## RuOsAl4 (Cmmm)
DFT (LDA) results
E_mix (ref. OsAl₂ and RuAl₂, both I4/mmm): -1.211 meV/atom